Computed values

crystal, space group, theory, mean atomic volume [Å3/atom]
SiGeC14, "Imm2, #44", PBE, 7.1